{"compound": "melt-quenched amorphous InGaZnO4 (quench rate 3 K/ps)", "system": "In atom (bonded to 6 O; to 5 O without the defect; 3.10 Å from the defect) at an O vacancy holding one H (charge +1; as H on metal; the missing O was bonded to 3 In and 1 Zn; nearest metals Zn at 2.0 Å, In at 2.0 Å, In at 2.7 Å, In at 3.1 Å and Ga at 3.3 Å)", "method": "HSE06 on r2SCAN geometries", "remark": "such values missed their lab check, which had only other elements; a learned potential made the glass", "nuclear quadrupole interaction constant C_Q(¹¹⁵In) [MHz]": 272}
{"compound": "amorphous phase of In-Ga-Zn-O with 10:1:1 cation stoichiometry", "system": "In atom (bonded to 6 O; 3.54 Å from the defect) at an O vacancy holding one H (charge -1; as H on metal; the missing O was bonded to 4 In; nearest metals In at 2.2 Å, In at 2.2 Å, In at 2.2 Å, In at 2.3 Å and In at 3.6 Å)", "method": "LAK on r2SCAN geometries", "remark": "such values missed their lab check, which had only other elements; a learned potential made the glass; it may ionize in a larger cell; metals trap two of the electrons, and in HSE06 such forms are almost never as stable as charge +1", "nuclear quadrupole interaction constant C_Q(¹¹⁵In) [MHz]": -225}